Calculated properties

scission of surface-bound IrO(CH2CHCH2) into surface-bound IrO and CH2CHCH2 on Ir(100) was studied in rev-vdW-DF2 (remark: this method missed its lab check; DFT didn't follow the whole path), where its reaction barrier measured from the adsorbed reactant equals 0.93 eV.